DFT results

[r2SCAN+rVV10 on r2SCAN geometries] amorphous BN (sp²-bonded) containing one interstitial Sb atom, q = +3, midgap Fermi level, mean over the most stable site in each supercell (remark: not checked against measurements; the glass is a bond-switching model; the glass settled further in some cells): solution energy referenced to bulk Sb = 4.23 eV, dissolution energy with respect to a free Sb atom = 1.44 eV